crystal, symmetry, case, method, remark, result
Ti3NbSi2, Cmmm, -, SevenNet-l3i5 (machine-learned potential), -, energy of formation -0.54 eV per atom
B2 AuMg, Pm-3m, -, DFT-PBEsol, without LO-TO splitting, top optical phonon 206 cm⁻¹
BaSr2CaO4, Cmmm, -2.4% biaxial strain in the (001) plane, DFT-HSE06, -, theoretical smallest direct gap 4.237 eV
Sn3ZnSe4, Amm2, on the lattice of Cd3ZnSe4, DFT-r2SCAN, -, mean distance to the nearest neighbour 2.610 Å; mean distance from the Sn site to its 4 nearest neighbours 2.814 Å